Computed values

r2SCAN+rVV10 predicts that the (111) In11S16 surface [P-4m2] has a work function of 5.8 eV.

r2SCAN+rVV10 predicts that the (102) NaIn2Ga surface [P4/mmm] has a work function of 3.4 eV.

r2SCAN+rVV10 predicts that the (210) Th2Rh2Hg surface [P4/mbm] has a work function of 3.9 eV.

r2SCAN meta-GGA predicts that the (0001) Re2N surface [P6_3/mmc] has a work function of 5.8 eV.